DFT results

NaOH [R3m] (+2.25% shear strain between [0001] and [11-20]) was studied in DFT (PBEsol), where its electron band mass equals 0.43 m0.
Within AM05+U, Ge3TiO8 [Cmmm] (remark: doubtful: it relaxed to a cell whose proportions differ from the given one's by over 8%) is found to have an electron band mass of 0.19 m0.
ordered Ba0.5Sr0.5ZrO3 [Amm2] (+2.4% strain along the [001] axis, no transverse cell relaxation) was studied in DFT (PBEsol), where its electron band mass equals 0.55 m0.
GeCO4 [C2] was studied in r2SCAN meta-GGA, where its electron band mass equals 0.69 m0.
Within r2SCAN meta-GGA, B6N5P [Cm] (under biaxial strain of -1% in the (010) plane) is found to have an electron band mass of 0.43 m0.
H2ZnSO5 [P-1] (under biaxial strain of -2.4% in the (100) plane) was studied in PBEsol+D3(BJ) (remark: doubtful: the differences between the cells may be largely numerical noise or rounding), where its electron band mass equals 0.47 m0.
Within PBE+U, ordered PbZr0.5Ti0.5O3 [Fm-3m] is found to have an electron band mass of 0.27 m0.
Cs2Pd2PtS4 [Fmmm] was studied in DFT (PBEsol), where its electron band mass equals 1.36 m0.
PbAl2HfO6 [P4/mmm] was studied in DFT (PBEsol), where its electron band mass equals 0.48 m0.
Within DFT (PBE), In4Ga2P3As3 [Cm] (remark: doubtful: the gap is so narrow that the bands may be inverted) is found to have an electron band mass of 0.03 m0.
La4Y2O9 [C2/m] was studied in r2SCAN meta-GGA, where its electron band mass equals 1.27 m0.
Within DFT-LDA, Ti2N2O [Cmc21] is found to have an electron band mass of 0.91 m0.